RPBE//rev-vdW-DF2 gives adsorbed Ru(CO)5 on Al-terminated RuAl(100) carrying 22.3 pre-adsorbed Ru per nm² (1.61 nm² cell) (remark: the same calculation in rev-vdW-DF2 missed its lab check on clean surfaces; the program warned about an electronic state; an adsorbed state may be short-lived; it may split as it lands; the search may have missed a lower arrangement of the layer) an E_ads (negative if bound) of -4.15 eV and a ΔE_ads relative to the clean surface (positive = weaker adsorption) of -3.74 eV.
RPBE//rev-vdW-DF2 predicts that Ru(EtCp)2 adsorbed on Ru(10-15) precovered with 5.9 O per nm² (1.69 nm² cell) (remark: the same calculation in rev-vdW-DF2 missed its lab check on clean surfaces; the layer rearranges into a higher form than its reference, and a lower one may exist; an adsorbate's ring lies on the surface, and has nearly left its metal; an adsorbed state may be short-lived; the search may have missed a lower arrangement of the layer) has an E_ads (negative if bound) of 0.81 eV and a ΔE_ads relative to the clean surface (positive = weaker adsorption) of 0.52 eV.
r2SCAN+rVV10 gives MoO2Cl2 on an otherwise clean Au(111) surface (coverage 0.86 per nm², intact) (remark: this method missed its lab check; the real surface's reconstruction is left out) an adsorption energy E_ads (negative = exothermic) of -0.66 eV.
RPBE//rev-vdW-DF2 predicts that H2(ads) on Si-terminated t-WSi2(112) with preadsorbed Si (12.1 nm⁻²) (1.24 nm² cell) (remark: the same calculation in rev-vdW-DF2 missed its lab check on clean surfaces) has an E_ads (negative if bound) of 0.04 eV and a ΔE_ads relative to the clean surface (positive = weaker adsorption) of 0.02 eV.
ωB97M-V//r2SCAN+rVV10 gives SiMe3(NMe2) adsorbed on bare rutile GeO2(110) (coverage 0.93 per nm², intact) (remark: not checked against measurements; depends on the slab's thickness; at best metastable, as a reacted form is lower in r2SCAN+rVV10) an adsorption energy E_ads (negative = exothermic) of -1.43 eV.
optB88-vdW//rev-vdW-DF2 predicts that O2 on Rh(111) with 2.5 Me-amd nm⁻² preadsorbed (1.57 nm² cell, Me-amd: N,N'-dimethylacetamidinate) (remark: the same calculation in rev-vdW-DF2 missed its lab check on clean surfaces) has an E_ads (negative if bound) of -2.06 eV.
r2SCAN+rVV10 gives SiH2(NHtBu)2 adsorbed on W(110), with half a layer of O in threefold hollows (2×1) (coverage 0.59 per nm², intact) (remark: not checked against measurements; at best metastable, as a reacted form is lower in r2SCAN+rVV10) an adsorption energy E_ads (negative = exothermic) of -1.47 eV.
rev-vdW-DF2 gives SiH3N(CH3)2 adsorbed on (111)-oriented, Ni/Si-terminated NiSi after prior adsorption of 6.9 Cl atoms per nm² (1.16 nm² cell) (remark: this method missed its lab check on clean surfaces) an E_ads (negative if bound) of -0.74 eV.